Calculated properties

crystal & space group & functional & result \\
\hline
IrCuZnGa & #216 & DFT (r2SCAN) & average atomic basin volume of iridium from Bader analysis 19.9 Å3; average atomic basin volume of copper from Bader analysis 11.5 Å3; average atomic basin volume of zinc from Bader analysis 10.6 Å3; average atomic basin volume of gallium from Bader analysis 11.4 Å3 \\
Ca$_{2}$MgTeO$_{6}$ & #14 & r2SCAN + SOC & valence-band spin splitting 0.00 meV; spin-splitting parameter α of the valence band 0.00 eV Å; spin splitting of the conduction band 0.00 meV; conduction-band spin-splitting coefficient α 0.00 eV Å \\
Ca$_{3}$V$_{10}$O$_{25}$ & #1 & hybrid DFT (HSE06) & theoretical minimum direct energy gap 1.72 eV \\
NiCuAl$_{2}$ & #225 & DFT (r2SCAN) & ε$_{1}$ at 633 nm 8.3; dielectric loss factor ε″ at 633 nm wavelength 26 \\